We ran TASK on an As-substituted Si dangling bond back-bonded to two C and one N near the interface between nitrided SiO$_{2}$ and 4H-SiC(11$\bar{2}$0) (0.7 Å from interface 2, 4H-SiC side) (remark: one site in one model; one charge is only metastable; the same calculation in HSE06 missed its lab check) and found that its thermodynamic charge-state transition energy (+1/0) measured from the valence band top of 4H-SiC is -0.39 eV, its thermodynamic charge-state transition energy (0/-1) measured from the valence band top of 4H-SiC is 3.73 eV, its thermodynamic charge-state transition energy (0/-2) measured from the valence band top of 4H-SiC is 3.62 eV and its thermodynamic charge-state transition energy (-1/-2) measured from the valence band top of 4H-SiC is 3.50 eV.

We ran DFT (r2SCAN) on a near-interface O vacancy holding 2 H atoms at Al$_{2}$O$_{3}$ on (0001)-oriented 4H-SiC (0.8 Å into the a-Al$_{2}$O$_{3}$ from interface 1, (0001) Si face of 4H-SiC in contact with Al$_{2}$O$_{3}$) (remark: one site in one model; a metastable level in HSE06; the passivant doesn't stay bonded at the defect; the same calculation in HSE06 missed its lab check) and found that its thermodynamic charge-state transition energy (+4/+3) measured from the valence band top of 4H-SiC is 0.28 eV.